At the DFT-r2SCAN level, diffusion of the pair of substitutional Sb and a vacancy on Si sites along the coincidence interface of tetragonal MoSi2(110) with Ti-terminated TiN(111) (domain-matched at 4:9 surface unit cells, 0.1° twist, TiN carrying strains of 0.9% and 0.6%) (remark: this method missed its lab check; an idealized interface) shows a segregation energy relative to the same defect in bulk MoSi$_{2}$ (negative = favourable) of -1.31 eV.
At the r2SCAN+rVV10 level, the reaction MgCl2(CH3CN)* + 2 H* (on O) → Mg vacancy holding 2 H + MgCl2(CH3CN)(g) at a top Mg atom (originally bonded to 5 O) on MgO(100) at zero adsorbate coverage (surface area of 1.41 nm² per cell) (remark: not checked against measurements; a state may be metastable) shows an etch product desorption energy of 2.73 eV.
According to DFT-HSE06, the Cd$_{\mathrm{Ga}}$-Ca$_{\mathrm{Ga}}$ complex in wurtzite gallium mononitride (most stable configuration of each charge state) (remark: not checked against measurements) has a ΔE$_{form}$ at ε$_{vol}$ = -1.5% (hydrostatic), q = -1, E$_{F}$ at VBM of 367 meV, a ΔE$_{form}$ at ε$_{vol}$ = +1.5% (hydrostatic), q = -1, E$_{F}$ at VBM of -361 meV, a strain-induced shift in formation energy under -2% in-plane biaxial strain on (001), q = -1, E$_{F}$ = E$_{VBM}$ of 778 meV, a strain-induced shift in formation energy under +2% in-plane biaxial strain on (001), q = -1, E$_{F}$ = E$_{VBM}$ of -986 meV, a formation enthalpy change of the defect in charge state -1 with uniaxial loading along [100] to -1% strain, preferred orientation, Fermi energy at the valence-band edge of 94 meV and a formation enthalpy change of the defect in charge state -1 with uniaxial loading along [100] to +1% strain, preferred orientation, Fermi energy at the valence-band edge of -182 meV.
At the rev-vdW-DF2//r2SCAN+rVV10 level, the reaction PH2C(CH3)3(g) → PHC(CH3)3* + H* (dissociative adsorption; PHC(CH3)3 goes to the Si rest atom and H to the Si adatom) at an adatom and the nearest rest atom (bare Si and bare Si) on clean Si(111)-2×2 with adatoms (1.54 nm² cell) (remark: not checked against measurements) shows a reaction energy from separated reactants to product of -1.89 eV.
According to binary-encounter-Bethe (BEB) theory on G0W0 levels//ωB97X-D3(BJ), gaseous Ti(CF3)(OMe)3 (name: trimethoxo(trifluoromethyl)titanium) (remark: not checked against measurements) has a σ$_{ion}$ (total, electron impact, 100 eV) of 23.0 Å², a σ$_{ion}$ (total, electron impact, 200 eV) of 19.7 Å², a σ$_{ion}$ (total, electron impact, 500 eV) of 12.3 Å² and a σ$_{ion}$ (total, electron impact, 1000 eV) of 7.65 Å².
According to HSE06 on r2SCAN geometries, an O atom (bonded to 4 Ga; 3.62 Å from the defect) at interstitial H (charge +1; as a hydroxyl; nearest metals Ga at 2.4 Å, Ga at 2.4 Å, Ga at 2.8 Å, Zn at 3.0 Å and Ga at 3.1 Å) in amorphous In-Ga-Zn-O (In:Ga:Zn = 1:4:1) (remark: such values missed their lab check; a learned potential made the glass) has a ¹⁷O NMR quadrupolar coupling parameter C_Q of 3.16 MHz.
At the r2SCAN with semicore states level, an O atom (bonded to 1 In, 1 Ga and 1 Zn at 1.83 to 2.13 Å) in amorphous In-Ga-Zn-O (In:Ga:Zn = 3:2:1) (pristine structure from quench run 3) (remark: such values missed their lab check; a learned potential made the glass) shows a ¹⁷O NMR quadrupolar coupling parameter C_Q of 5.08 MHz.
According to PBEsol ΔSCF on HSE06 geometries, an Al atom (bonded to 5 O at 1.78 to 1.96 Å; 3.5 Å from the defect's centre; 2.3 Å into the amorphous Al2O3 from the interface) at interstitial H (charge +1; 1.8 Å into the amorphous Al2O3 from the interface) in a stack of all-amorphous ZrO$_{2}$-on-Al$_{2}$O$_{3}$ stack (remark: atoms' shifts narrowly missed their lab check; one small model of the interface; the frozen core made Al's shifts 12% off in test molecules) has an Al 2p chemical shift from the average binding energy in the bulk-like region of the amorphous Al$_{2}$O$_{3}$ in the absence of the defect of 0.35 eV, an initial-state component of the Al 2p binding-energy shift, referenced to the average peak position inside the pristine a-Al$_{2}$O$_{3}$ of 0.47 eV and an Al 2p final-state shift, referenced to the mean peak position in the interior of the pristine amorphous Al$_{2}$O$_{3}$ of -0.12 eV.
At the RPBE level, a single Bi adatom at a close-packed step of fcc Co(100) shows an E$_{step}$ − E$_{terrace}$ (adatom at the lower step edge) of -0.262 eV.
At the HSE06-D3(BJ)//r2SCAN+rVV10 level, the reaction GeH4(g) → GeH3* + H* (dissociative adsorption; GeH3 goes to the In atom and H to the As atom) at two bonded surface atoms (bare In and bare As) on clean InAs(110) (1.57 nm² cell) (remark: not checked against measurements) shows an adsorption energy prior to reaction, negative for binding of -0.44 eV, a reaction energy from separated reactants to product of -0.31 eV and an energy change from the separated reactants to the product, at the best site located of -0.67 eV.
According to r2SCAN+rVV10, a gain peak (mostly the symmetric C-H stretch of CH3 bonded to C) in the infrared difference spectrum (after less before, reacting groups only, field normal to the surface, 20 cm-1 line width) of the step O-HfCl3* + tBuOH → O-HfCl2(OtBu)* + HCl (earlier: HfCl4 binds at O-H and loses Cl as HCl) on OH-terminated α-cristobalite SiO$_{2}$(101) with 4.9 single Si-OH groups per nm² (in-plane cell area of 1.6 nm²) (remark: not checked against measurements; the product may have lower forms) has an increase in infrared intensity per cell (equivalent single line of the same height) of 3.4 km/mol.
At the DFT-r2SCAN level, Sn segregated at the Σ7 (321)[-111] symmetric tilt grain boundary in fcc Ir (solute swapped for an Ir atom 2.5 Å from the plane of the boundary, one per 0.83 nm² of boundary area) (remark: this method missed its lab check) shows a segregation energy relative to a substitutional site in bulk Ir (negative = favorable segregation) of -0.22 eV.
According to DFT-r2SCAN, the point defect Mg$_{\mathrm{i}}$ in trigonal divanadium nitride (P-31m) (remark: not checked against measurements; it pushes an atom of V off its site) has a dissolution energy of Mg, referenced to bulk Mg of 6.71 eV.
At the HSE06 on r2SCAN geometries level, Rh_i in amorphous GeO$_{2}$ (charge state q = +2, electron chemical potential at midgap, average over the cells' most stable sites) (remark: not checked against measurements; a learned potential made the glass) shows a solution energy referenced to the isolated Rh atom of -3.04 eV.
At the rev-vdW-DF2 level, the balanced reaction W(C$_{6}$H$_{6}$)$_{2}$(g) + 12 HCOOH(g) ⟶ W(s) + 18 H$_{2}$(g) + 24 CO(g) (remark: this method missed its lab check, putting depositions too far uphill) shows a reaction energy from total electronic energies of 27.21 eV, a reaction Gibbs energy at 200 °C with all gaseous species at partial pressures of 1 bar of 2.98 eV, a reaction Gibbs energy at 300 °C with all gaseous species at partial pressures of 1 bar of -1.08 eV and a reaction Gibbs energy at 400 °C with all gaseous species at partial pressures of 1 bar of -5.16 eV.
At the DFT-r2SCAN level, an In atom (bonded to 5 O; to 6 O without the defect; 2.79 Å from the defect) at an O vacancy (charge 0; the missing O was bonded to 4 In; nearest metals In at 1.8 Å, In at 1.9 Å, In at 2.3 Å, In at 2.8 Å and Zn at 3.8 Å) in amorphous In-Ga-Zn oxide (In:Ga:Zn = 3:1:1) (remark: not checked against measurements; a learned potential made the glass; the structure isn't a minimum in HSE06; includes a lasting rearrangement of the glass; with the core hole its sign may differ) shows an initial-state In 1s core-level binding energy shift relative to the In average in the defect-free film of 0.40 eV and a defect-induced initial-state shift in the In 1s binding energy of the same atom of 0.17 eV.